Calculations on BaAu₂ in P6/mmm, no. 191 with SCAN yield a formation energy of -0.9 eV per atom.
With PET-OMAD-S (machine-learned potential), we obtain for In5P2As3 in I-4m2 a formation energy of -0.2 eV per atom.